DFT results

crystal & system & method & remark & result \\
\hline
an O vacancy near the interface of HfO2/SiO2 on Si(001) & 2.1 Å into the amorphous SiO2 from interface 2, the first interface of SiO2 with HfO2, at a site bonded to 2 Si, Fermi level at the VBM of Si, against O2 molecules & HSE06 & one site in one model; includes a wider rearrangement of the stack; not checked against measurements & defect formation energy in charge state +2 5.39 eV \\
OOH adsorbed on the Ir (111) facet & - & RPBE//rev-vdW-DF2 & the same calculation in rev-vdW-DF2 missed its lab check; some starts fell apart, so it may be short-lived & E$_f$ (vs. H$_2$O(g), H$_2$(g)) 3.80 eV \\
N occupying the oxygen site in a-InGaZnO$_4$ cooled from the melt at 270 K/ps & at an O site originally bonded to Ga at 1.87 Å, Ga at 1.92 Å, In at 2.18 Å, Zn at 2.22 Å, Fermi level at the conduction band minimum, against ½N2 and ½O2 & DD-PBE0 & a learned potential made the glass; not checked against measurements, and a related check on crystals missed; one site in one model; may include the glass's own relaxation & formation energy in charge state +1 6.12 eV; formation energy in charge state -1 3.48 eV \\
CH3CH2CH2CH adsorbed on Si-terminated C49-TiSi2(021) (axes a < c < b) & - & r2SCAN+rVV10//rev-vdW-DF2 & the same calculation in rev-vdW-DF2 missed its lab check & E$_f$ (vs. CH$_4$(g), H$_2$(g)) 2.68 eV \\
interstitial C near the interface of SiO2 on the polar faces of 4H-SiC & 0.9 Å into the amorphous SiO2 from interface 1, the Si face, (0001), of 4H-SiC against SiO2, bonded to 1 C + 1 O + 1 Si at charge +2, bonded to 1 C + 2 Si at charge -2, Fermi level at the VBM of 4H-SiC, against graphite & HSE06 & one site in one model; not checked against measurements & defect formation energy in charge state +1 0.01 eV \\
Ti(CH3CH(CH3)O)4(NH3) adsorbed on N/Ti-terminated TiN(100) & - & optB88-vdW//rev-vdW-DF2 & the same calculation in rev-vdW-DF2 missed its lab check & formation energy with Ti(s), CH$_4$(g), H$_2$O(g), NH$_3$(g) and H$_2$(g) as reference species -1.15 eV \\
CH$_3$O adsorbed on the Mo (321) facet & - & optB88-vdW//rev-vdW-DF2 & the same calculation in rev-vdW-DF2 missed its lab check & reaction energy to form it from the gases CH$_4$, H$_2$O and H$_2$ -0.92 eV \\
cyclo[CH(Si)CHCHCHCH] adsorbed on Co/Si-terminated CoSi2(110) & - & optB88-vdW//rev-vdW-DF2 & the same calculation in rev-vdW-DF2 missed its lab check & reaction energy to form it from the gases SiH$_4$, CH$_4$ and H$_2$ 4.91 eV \\
SiClOCH$_3$ on Si-terminated NbSi$_2$(10-12) & - & rev-vdW-DF2 & this method missed its lab check & E$_{form}$ relative to CH$_4$, H$_2$O, SiH$_4$, HCl and H$_2$ gases -1.37 eV \\
chlorine substituting for oxygen in amorphous indium gallium zinc oxide (In:Ga:Zn = 1:3:2) & at an O site originally bonded to Ga at 1.89 Å, Zn at 1.99 Å, Zn at 1.99 Å, Zn at 2.00 Å, Fermi level at the conduction band minimum, against ½Cl2 and ½O2 & r2SCAN & a learned potential made the glass; not checked against measurements; one site in one model; includes a lasting rearrangement of the glass & formation energy in charge state +1 1.66 eV \\
CH$_3$C(CH$_2$)C(CH$_3$)CH$_3$ adsorbed on the Ru (10-11) facet & - & r2SCAN+rVV10//rev-vdW-DF2 & the same calculation in rev-vdW-DF2 missed its lab check & E$_f$ (vs. CH$_4$(g), H$_2$(g)) 3.33 eV \\
V_O centre in the near-interface region of the Al$_2$O$_3$/4H-SiC(0001) system & 2.2 Å into the amorphous Al2O3 from interface 2, the C face, (000-1), of 4H-SiC against Al2O3, at a site bonded to 3 Al, Fermi level at the VBM of 4H-SiC, against O2 molecules & r2SCAN & one site in one model; includes a wider rearrangement of the stack; not converged with the cell's size; a lower structure may be missing; not checked against measurements & defect formation energy in charge state +2 3.66 eV \\
COH adsorbed on Al/Co-terminated CoAl(110) & - & r2SCAN+rVV10//rev-vdW-DF2 & the same calculation in rev-vdW-DF2 missed its lab check; the slab's lower magnetic state isn't used & reaction energy to form it from the gases CH$_4$, H$_2$O and H$_2$ 1.05 eV \\
near-interfacial V_O in an amorphous Al$_2$O$_3$/InGaZnO$_4$ bilayer, both layers amorphous & 2.0 Å into the amorphous Al2O3 from interface 1, at a site bonded to 2 Al + 1 In, Fermi level at the VBM of amorphous InGaZnO4, against O2 molecules & HISS & one site in one model; not checked against measurements & defect formation energy in charge state +1 2.25 eV; defect formation energy in charge state 0 5.17 eV \\
CH$_3$CCHC(CH$_2$)O on Si-terminated NiSi$_2$(111) & - & optB88-vdW//rev-vdW-DF2 & the same calculation in rev-vdW-DF2 missed its lab check & reaction energy to form it from the gases CH$_4$, H$_2$O and H$_2$ 4.28 eV \\
near-interfacial V_O in an amorphous Al$_2$O$_3$/InGa$_3$Zn$_2$O$_8$ bilayer, both layers amorphous & 5.2 Å into the amorphous Al2O3 from interface 1, at a site bonded to 4 Al, Fermi level at the VBM of amorphous InGa3Zn2O8, against O2 molecules & r2SCAN & one site in one model; not checked against measurements & defect formation energy in charge state +1 3.94 eV; defect formation energy in charge state 0 6.75 eV \\
CH$_2$C(O)CHCCH adsorbed on IrAl(110) exposing both Al and Ir atoms & - & rev-vdW-DF2 & this method missed its lab check & reaction energy to form it from the gases CH$_4$, H$_2$O and H$_2$ 5.07 eV \\
N on O's site in amorphous In-Ga oxide (In:Ga = 2:1) & at an O site originally bonded to Ga at 1.83 Å, In at 2.03 Å, In at 2.11 Å, Fermi level at the conduction band minimum, against ½N2 and ½O2 & HISS & a learned potential made the glass; not checked against measurements, and a related check on crystals missed; one site in one model & formation energy in charge state +1 5.82 eV; formation energy in charge state -1 4.20 eV \\
PF2 adsorbed on Al/Rh-terminated RhAl(110) & - & RPBE//rev-vdW-DF2 & the same calculation in rev-vdW-DF2 missed its lab check & reaction energy to form it from the gases HF, PH$_3$ and H$_2$ -1.74 eV \\
Al(N(CH3)2)2 adsorbed on Al-terminated γ-TiAl(110) & - & optB88-vdW//rev-vdW-DF2 & the same calculation in rev-vdW-DF2 missed its lab check & formation energy taking Al(s), CH$_4$(g), NH$_3$(g) and H$_2$(g) as the reference states 0.76 eV \\
Cl at an interstitial site in amorphous In-Zn oxide (In:Zn = 1:1 at. ratio) & mean over sites, Fermi level at the conduction band minimum, against ½Cl2 & DD-PBE0 & a learned potential made the glass; not checked against measurements & formation energy in charge state -1 -0.65 eV \\
single O$_2$ molecule in an interstitial position in amorphous 1:1 Ga-Zn oxide & at a site beside a void where it rests at charge 0 as a triplet O2 molecule, with O bonded to no metal, and O bonded to no metal, Fermi level at the conduction band minimum, against O2 gas & HSE06 (relaxed in HSE06) & a learned potential made the glass; not checked against measurements, and a related check on crystals missed; without dispersion; one site in one model; includes a lasting rearrangement of the glass & formation energy in charge state -2 -1.03 eV \\
single N$_2$ molecule in an interstitial position in amorphous 1:5 In-Zn oxide & at a site beside a void where it rests at charge 0 as an N2 molecule, with N bonded to Zn at 2.46 Å, and N bonded to Zn at 2.18 Å, Fermi level at the conduction band minimum, against N2 gas & HSE06 & a learned potential made the glass; not checked against measurements; without dispersion; one site in one model; includes a lasting rearrangement of the glass & formation energy in charge state 0 1.94 eV \\
niobium vacancy in amorphous Ni$_{60}$Nb$_{40}$ & mean over sites & RPBE on r2SCAN geometries & not checked against measurements; a learned potential made the glass; only 2 sites gave a value; sites were chosen for an easy hop of the host's atom & E$_f$ (vs. bulk Nb) 2.28 eV \\